We ran OFR2 on FeCu2Al4 (I4/mmm) (remark: doubtful: it includes the strain energy of another functional's geometry) and found that its formation enthalpy is -0.24 eV atom⁻¹. We ran DFT (r2SCAN) on Ti4Zr2C5 (C2/m) and found that its unit-cell parameter a is 6.003 angstrom, its b-axis length is 3.467 angstrom and its length of lattice vector c is 13.63 angstrom. When V12IrRh3 (Fm-3) is calculated with DFT (PBEsol), the formation enthalpy is -0.38 eV atom⁻¹. We ran DFT (r2SCAN) on a (010) slab of Mn2Ag2AlS6 (C2/m) (15.2 Å thin film) (remark: doubtful: it includes the strain energy of another functional's geometry) and found that its surface energy γ is 0.37 J/m2. When a film, in (110) orientation, of Zr5In3 (approximately 8 Å in thickness, {101}-oriented in the parent tetragonal frame, aluminum in place of the outermost indium) is calculated with HSE12, the average DOS within approximately ±0.2 eV of the Fermi level is 0.811 states/eV per atom. When a (001) slab of Zr4TaN4 (I4/m) (6.9 Å thin film) is calculated with DFT (r2SCAN), the mean NN distance is 2.189 angstrom, the vertical distance between the film's topmost and bottommost nuclei is 4.798 angstrom and the closest atom–atom distance is 2.171 angstrom. When Cu substituting for Ag in CaAg2O4 (I41/a) (1 in 8) is calculated with hybrid DFT (HSE06), the calculated maximum bandgap in the neighbourhood of the Fermi energy is 2.389 eV and the calculated energy of the lowest unoccupied state relative to the highest occupied state is 2.389 eV. We ran BEEF-vdW on Cu substituting for Pd (site 2 of 5) in Pd12AuBi3 (P4/mmm) (1 in 24) and found that its average DOS within approximately ±0.4 eV of the Fermi level is 0.576 states/eV per atom.